Simulation summary

- amorphous GaZnO_x (Ga/Zn = 1/2), O vacancy with one H 2.9 Å away (charge 0; as H on metal; the missing O was bonded to 1 Ga and 3 Zn; the metals nearest to the vacant site are Zn at 1.7 Å, Zn at 1.9 Å, Ga at 3.4 Å, Zn at 3.4 Å and Ga at 3.6 Å): LAK on r2SCAN geometries (remark: not checked against measurements; a learned potential made the glass; this form is never the stable one in HSE06) root-mean-square width of the entire electron spin resonance spectrum arising from indium, gallium and hydrogen hyperfine interactions 1.4 mT, overall ESR hyperfine broadening from In, Ga and H nuclei (standard deviation σ, single dominant nucleus excluded) 1.1 mT, participation ratio P of the spin distribution (~160-atom cell, whole cell = 1) 0.050
- amorphous mixed oxide of indium, gallium and zinc in the atomic proportions 1:4:1, O vacancy with one H 2.3 Å away (charge 0; as H on metal; the missing O was bonded to 1 In and 2 Ga; the metals nearest to the vacant site are Ga at 1.7 Å, Ga at 2.0 Å, In at 2.2 Å, Zn at 3.1 Å and Ga at 3.2 Å): r2SCAN (remark: not checked against measurements; a learned potential made the glass; this form is never the stable one in HSE06) root-mean-square width of the entire electron spin resonance spectrum arising from indium, gallium and hydrogen hyperfine interactions 122.8 mT, overall ESR hyperfine broadening from In, Ga and H nuclei (standard deviation σ, single dominant nucleus excluded) 23.5 mT, participation ratio P of the spin distribution (~170-atom cell, whole cell = 1) 0.026
- amorphous GaZnO_x (Ga/Zn = 5/1), O vacancy holding one H (charge 0; as H on metal; the missing O was bonded to 2 Ga and 1 Zn; nearest metals Ga at 1.6 Å, Zn at 2.1 Å, Ga at 2.8 Å, Ga at 3.1 Å and Ga at 3.2 Å): LAK on r2SCAN geometries (remark: not checked against measurements; a learned potential made the glass; this form is never the stable one in HSE06) root-mean-square width of the entire electron spin resonance spectrum arising from indium, gallium and hydrogen hyperfine interactions 164.0 mT, overall ESR hyperfine broadening from In, Ga and H nuclei (standard deviation σ, single dominant nucleus excluded) 6.9 mT, participation ratio P of the spin distribution (~170-atom cell, whole cell = 1) 0.027